Simulation summary

When CsBiSiS4 (P21/c) is calculated with r2SCAN+rVV10 and r2SCAN, the centre wavenumber of the strongest Raman band is 79 cm^-1, the Raman peak area percent (strongest line) is 35, the Raman efficiency dS/dΩ of the most intense line is 2300 ×10⁻⁹ per cm per sr, the differential Raman cross section per unit volume summed over all lines is 6600 ×10⁻⁹ per cm per sr and the average ion-clamped dielectric constant is 5.23.
When Sn5O6 (P2_1/c) (at 300 K) is calculated with r2SCAN+rVV10, the lattice component of thermal conductivity (κl) is 4.2 W/(m K), the isotopically pure κph is 4.3 W/(m K), the phonon thermal conductivity for a grain size of 100 nm is 2.7 W/(m K), the lattice thermal diffusivity is 2.1 mm²/s, the isochoric heat capacity per unit volume is 1.96 MJ/(m³ K) and the heat-capacity-weighted phonon–phonon linewidth in per cent of frequency is 1.5.
We ran DFT-r2SCAN on Ca4Si2O7F2 (P21/c) and found that its conduction-band Fröhlich electron–phonon coupling constant is 2.94, its polaron binding energy for electrons is 184 meV, its polaron mass for electrons is 0.99 m_0 and its averaged LO-phonon energy ELO is 60 meV.
When free carriers (electrons) in Mg2V2O7 (C2/c) is calculated with r2SCAN+SOC, the (PF/τ)_max (300 K) is 10 ×10¹⁰ W/(m K² s), the (PF/τ)_max (600 K) is 12 ×10¹⁰ W/(m K² s) and the (PF/τ)_max (900 K) is 11 ×10¹⁰ W/(m K² s).
We ran r2SCAN+U on Ba2MnNbO6 (I4/mmm) (at 600 K) and found that its intragrain lattice thermal conductivity along a for a grain size of 100 nm is 3.1 W/(m K), its single-grain lattice thermal conductivity κl (b axis, 100 nm grain) is 3.1 W/(m K) and its lattice thermal conductivity κL of an individual 100 nm crystallite along the c axis is 2.2 W/(m K).
We ran HSE06+SOC on holes in SrCaZnN2 (I4mm) and found that its thermoelectric power at 900 K and a carrier density of 1e+18 cm⁻³ is 736 μV K⁻¹, its thermoelectric power at 900 K and a carrier density of 1e+19 cm⁻³ is 537 μV K⁻¹, its thermoelectric power at 900 K and a carrier density of 1e+20 cm⁻³ is 340 μV K⁻¹ and its thermoelectric power at 900 K and a carrier density of 1e+21 cm⁻³ is 149 μV K⁻¹.
When Hf3AlN (Cmcm) is calculated with DFT-r2SCAN, the phonon free energy at 50 K is 43 meV atom⁻¹, the phonon free energy at 100 K is 40 meV atom⁻¹, the phonon free energy at 200 K is 25 meV atom⁻¹, the phonon free energy at 298 K is 0.0 meV atom⁻¹, the phonon free energy at 600 K is -117 meV atom⁻¹ and the phonon free energy at 1000 K is -331 meV atom⁻¹.
We ran r2SCAN+SOC on distorted perovskite SrHfS3 and found that its intrinsic electrical conductivity divided by the relaxation time at 900 K is 0.00020 ×10¹⁸ per Ω m s.
When beta-Zr2N2S is calculated with DFT-r2SCAN, the phonon free energy at 50 K is 65 meV atom⁻¹, the phonon free energy at 100 K is 64 meV atom⁻¹, the phonon free energy at 200 K is 56 meV atom⁻¹, the phonon free energy at 298 K is 40 meV atom⁻¹, the phonon free energy at 600 K is -45 meV atom⁻¹ and the phonon free energy at 1000 K is -213 meV atom⁻¹.
When 21R-Ba7Ca2Mn5O20 is calculated with r2SCAN+U, the minimum Mn–O interatomic distance is 1.66 Å, the minimum Ca–O interatomic distance is 2.17 Å and the minimum Ba–O interatomic distance is 2.68 Å.
We ran r2SCAN and r2SCAN+rVV10 on SrSnSe2 (Cm) (remark: has imaginary modes) and found that its electronic dielectric constant is 12.0, its refractive index is 3.47, its birefringence is 0.730, its sub-gap reflectivity R is 0.305, its αel is 22.1 Å³ per formula unit and its frequency of the highest polar LO mode is 189 cm^-1.
We ran r2SCAN+SOC on free carriers (electrons) in Cs2RbBiF6 (Fm-3m) (remark: The electrons are so heavy that they may hop rather than move in bands, which the calculation assumes) and found that its (PF/τ)_max (300 K) is 15 ×10¹⁰ W/(m K² s), its (PF/τ)_max (600 K) is 15 ×10¹⁰ W/(m K² s) and its (PF/τ)_max (900 K) is 12 ×10¹⁰ W/(m K² s).